DFT results

TiAlN2 [I41/amd], Be migration by the vacancy mechanism, an ordered alloy, on N's site, paired with a vacancy of N by optB86b-vdW on r2SCAN geometries (remark: the same calculation in r2SCAN missed its lab check; diffusion in real samples may be far faster) -> activation energy of diffusion with equilibrium vacancies (against N2) 5.60 eV